Calculated properties

Sn2SSe in Pmn21, (100) surface, 6.2 Å film
functional: PBE
electron affinity (EA): 4.30 eV